HSE03 run on AgGa4AlSe8 (P-42m) finished: calculated band gap = 1.28 eV
HSEsol run on AgZnGaSe3 (Cm), +1.5% uniaxial strain along [010], other dimensions held finished: calculated band gap = 0.92 eV
M06 run on monoclinic AlInPAs (Cm, #8) finished: calculated band gap = 2.28 eV
HSE run on monoclinic Ga2CaSiO6 (Cc, #9) finished: calculated band gap = 5.25 eV
LDA run on monoclinic Bi2Sb2SeTe5 (Cm, #8), +4.5% shear strain between [100] and [010] finished: calculated band gap = 0.16 eV
HSE run on triclinic Ta2Sc2BC2 (P1, #1), on the lattice of Sc2Mo2BC2 finished: calculated band gap = 0.00 eV
HSE run on orthorhombic Pb2STe (Pmc21, #26) (remark: doubtful: it relaxed to a cell whose proportions differ from the given one's by over 8%) finished: calculated band gap = 1.65 eV
evGW0@PBEsol run on tetragonal Na2H4InO4Cl (P4/nmm, #129) finished: calculated band gap = 6.51 eV
r2SCANh run on ilmenite TiNiO3 (R-3, #148), +2% uniaxial strain along [0001] (remark: doubtful: the run may have ended in a false, metastable or unconverged electronic or spin state) finished: calculated band gap = 3.69 eV
HSE run on LaFeCuAl5 (Imm2), +6.75% shear strain between [001] and [010] finished: calculated band gap = 0.00 eV
r2SCAN+D3(BJ)+SOC run on TaAs (I41md) finished: calculated band gap = 0.00 eV
LDA run on monoclinic Sn3Mg2O8 (C2/m, #12) finished: calculated band gap = 2.40 eV
HISS run on TaZrW2C4 (P2/m) finished: calculated band gap = 0.00 eV
HSE12 run on tetragonal CrTa2 (I4/mmm, #139) finished: calculated band gap = 0.00 eV
HSE run on orthorhombic SnLi2S2Se (Cmc21, #36) finished: calculated band gap = 3.17 eV
PBEsol+DMFT run on monoclinic PtCoSe4 (P2/c, #13) finished: calculated band gap = 0.00 eV